Q: What does HSE06 on r2SCAN geometries give for an In atom (bonded to 5 O at 2.05 to 2.23 Å) in underdense amorphous InGaZnO4 of density 5.24 g/cm³ (defect-free, quenched sample 1) (remark: such values missed their lab check, which had only other elements; a learned potential made the glass)?
A: The C_Q(¹¹⁵In) is 214 MHz.